Compound & Space group & Case & experiment & Theory & Remark & Result \\
\hline
Al1 Ca2 Ge3 Zn4 & No. 115 & Cd$_{Zn}$ center (site 3 of 3), sublattice concentration 1/16 & - & DFT-PBEsol & - & density of states N(E) averaged over approximately E$_F$ ± 0.4 eV 0.203 states/eV per atom \\
B2 Ir5 Sc2 V1 & No. 127 & - & - & r2SCAN+rVV10 & - & density of states N(E) averaged over approximately E$_F$ ± 0.4 eV 0.339 states/eV per atom; spin polarization near E$_F$ 50.18 %; maximum spin magnetic moment on a single atom 1.164 Bohr magnetons \\
Ba4Cu3O6Se & Im-3m & neutral Cu vacancy, 28-atom cell & - & r2SCAN+rVV10 & doubtful: the average over energy may be far from the value at the Fermi level itself, and can even change the other way & density of states N(E) averaged over approximately E$_F$ ± 0.4 eV 0.298 states/eV per atom \\
Ag3 Ga2 Sr1 & No. 191 & neutral Sr$_{i}$ center, periodic cell with 36 atoms & - & r2SCAN+D4 & - & density of states N(E) averaged over approximately E$_F$ ± 0.4 eV 0.411 states/eV per atom \\
Ge1 Sb1 Te3 & - & S$_{Te}$ center (next to 1 Ge and 2 Sb) in a sheet, 4.17% S doping & - & DFT (r2SCAN) & - & density of states N(E) averaged over approximately E$_F$ ± 0.4 eV 0.472 states/eV per atom \\
Ga3 Mg3 Pd2 Rh1 & No. 189 & Li$_{Mg}$ center, sublattice concentration 1/9 & - & HISS & - & density of states N(E) averaged over approximately E$_F$ ± 0.4 eV 0.316 states/eV per atom \\
Mg2Ir5ZnB2 & P4/mbm & neutral B vacancy, 40-atom cell & - & BEEF-vdW & - & density of states N(E) averaged over approximately E$_F$ ± 0.4 eV 0.474 states/eV per atom \\
Ga2 Ir4 Mg1 Sc1 & No. 123 & neutral Ga$_{Mg}$ center, periodic cell with 32 atoms & - & hybrid DFT (HSE06) & - & density of states N(E) averaged over approximately E$_F$ ± 0.4 eV 0.123 states/eV per atom \\
Hf2Ta2V3C7 & R-3m & Zr substituting for Ta, 16.7% Zr & - & r2SCAN+SOC & - & density of states N(E) averaged over approximately E$_F$ ± 0.4 eV 0.391 states/eV per atom \\
V2 W1 & No. 194 & - & - & OFR2 & - & density of states N(E) averaged over approximately E$_F$ ± 0.4 eV 0.757 states/eV per atom \\
Ge4 Sn1 & No. 74 & - & - & DFT-PBEsol & - & density of states N(E) averaged over approximately E$_F$ ± 0.4 eV 0.079 states/eV per atom \\
D022 VAl3 & I4/mmm & Ga substituting for V, 1 in 9 & - & DFT-PBEsol & - & density of states N(E) averaged over approximately E$_F$ ± 0.4 eV 0.429 states/eV per atom \\
C5 Mo1 Ti1 Zr3 & No. 8 & neutral Va$_{C}$ center (site 3 of 5), periodic cell with 30 atoms & - & DFT-PBEsol & - & density of states N(E) averaged over approximately E$_F$ ± 0.4 eV 0.284 states/eV per atom \\
Fe3O4 & I41/amd & - & Fe3O4 (Fd-3m): ordered moment = 3.82 μB (single crystal, for Fe, 298 K, A (tetrahedral) site, 1.2% Ti, room temperature uncertain) & r2SCAN+rVV10 & - & density of states N(E) averaged over approximately E$_F$ ± 0.4 eV 0.473 states/eV per atom; spin polarization near E$_F$ -99.90 %; maximum spin magnetic moment on a single atom 3.962 Bohr magnetons \\
Co1 Ge4 Ni6 & No. 156 & - & - & r2SCAN+rVV10 & - & density of states N(E) averaged over approximately E$_F$ ± 0.4 eV 0.546 states/eV per atom \\
La2 Ni1 S1 & No. 63 & - & - & DFT (r2SCAN) & - & density of states N(E) averaged over approximately E$_F$ ± 0.4 eV 0.748 states/eV per atom \\
Ni3Sn-type Ti$_3$In & - & Na$_{Ti}$ center, 8.33% Na doping & - & hybrid DFT (HSE06) & - & density of states N(E) averaged over approximately E$_F$ ± 0.4 eV 0.763 states/eV per atom \\
Mo1 W4 & No. 87 & - & - & hybrid DFT (HSE06) & - & density of states N(E) averaged over approximately E$_F$ ± 0.4 eV 0.375 states/eV per atom \\
Al4 Ni5 Sc1 & No. 123 & Cu$_{Ni}$ center (14-fold site), sublattice concentration 1/20 & - & DFT (r2SCAN) & - & density of states N(E) averaged over approximately E$_F$ ± 0.4 eV 0.468 states/eV per atom \\
La3Ag3In & P-1 & - & - & DFT-PBEsol & - & density of states N(E) averaged over approximately E$_F$ ± 0.4 eV 1.100 states/eV per atom \\
A15 Ta$_3$Sn & - & Sb$_{Sn}$ center, sublattice concentration 1/16 & - & DFT-PBEsol & - & density of states N(E) averaged over approximately E$_F$ ± 0.4 eV 0.952 states/eV per atom \\
As2 Bi1 Sb1 & No. 6 & - & - & MS-PBEl & - & density of states N(E) averaged over approximately E$_F$ ± 0.4 eV 0.160 states/eV per atom \\
PdNi3Se6 & R3 & neutral Pd interstitial, 30-atom cell & - & hybrid DFT (HSE06) & - & density of states N(E) averaged over approximately E$_F$ ± 0.4 eV 0.446 states/eV per atom \\
SnSi3 & P3m1 & As substituting for Si (site 3 of 9), 1 in 27 & - & DFT-PBEsol & - & density of states N(E) averaged over approximately E$_F$ ± 0.4 eV 0.192 states/eV per atom \\
Mn1 Pt6 Y1 & No. 123 & - & - & hybrid DFT (HSE06) & - & density of states N(E) averaged over approximately E$_F$ ± 0.4 eV 0.497 states/eV per atom; spin polarization near E$_F$ -2.89 %; maximum spin magnetic moment on a single atom 4.409 Bohr magnetons \\
Al5 Sn1 Sr5 & No. 187 & neutral Va$_{Sr}$ center (16-fold site), periodic cell with 44 atoms & - & SCAN+rVV10 & - & density of states N(E) averaged over approximately E$_F$ ± 0.4 eV 0.442 states/eV per atom \\
Ba2 Ga4 Pd3 Sn1 & No. 21 & - & - & hybrid DFT (HSE06) & - & density of states N(E) averaged over approximately E$_F$ ± 0.4 eV 0.452 states/eV per atom \\
Nb1 Rh7 & No. 225 & - & - & DFT-PBEsol & - & density of states N(E) averaged over approximately E$_F$ ± 0.4 eV 1.036 states/eV per atom \\
Ba2 Bi4 Ca1 Pd3 & No. 115 & neutral Va$_{Ba}$ center, periodic cell with 30 atoms & - & DFT-PBEsol & - & density of states N(E) averaged over approximately E$_F$ ± 0.4 eV 0.507 states/eV per atom \\
B8 Mg1 Ta3 & No. 191 & Ag$_{Mg}$ center, sublattice concentration 1/4 & - & optB88-vdW & - & density of states N(E) averaged over approximately E$_F$ ± 0.4 eV 0.259 states/eV per atom \\
In6 Mg6 Sr1 & No. 12 & neutral In$_{Mg}$ center (site 2 of 2), periodic cell with 26 atoms & - & HSE03 & - & density of states N(E) averaged over approximately E$_F$ ± 0.4 eV 0.343 states/eV per atom \\
Ge1 Hf2 Nb1 & No. 123 & neutral Hf$_{Ge}$ center, periodic cell with 32 atoms & - & r2SCAN-L & - & density of states N(E) averaged over approximately E$_F$ ± 0.4 eV 0.786 states/eV per atom \\